DFT results

Compound & Case & Functional & Remark & Reaction energy (from the separated reactants to the adsorbed products) [eV] & Reaction energy (from the separated reactants to the separated products) [eV] & Desorption energy of the gaseous product [eV] \\
\hline
methylated amorphous SiO2 (a model of SiOCH), with 2.8 Si-CH3 and 1.4 OH per nm², carrying the product of O-H* + RuCp2 → O-Ru(C5H5)* + CpH & reaction Ru(C5H5)* + H2 → RuH* + CpH, A = 1.45 nm² per cell & ωB97M-V//r2SCAN+rVV10 & not checked against measurements; one patch of a glass that a learned potential made; the slab may have a lower form & 0.13 & 2.78 & 2.65 \\